Crystal, System, Theory, Remark, "Dissociation energy for release of a free F atom, defect charge q = -1 in both initial and final states [eV]", "F binding energy E_b (free-atom reference, positive if bound, E_F at Al0.25Ga0.75N midgap) [eV]", Energy released on binding a free F atom with the Fermi level at the bottom of the Al0.25Ga0.75N conduction band [eV]
"N dangling bond + F, backed by two Si, near the interface of Si3N4 on polar Al0.25Ga0.75N faces", "Si3N4/Al0.25Ga0.75N interface #2 (N-polar, (000-1)), 4.6 Å on the amorphous Si3N4 side", HISS, "one site in one model; the site was built around H, so may be tight; a lower structure may be missing; the passivant doesn't stay bonded at the defect; the defect moves or rebonds away from this site; not checked against measurements", 2.11, 2.11, 3.26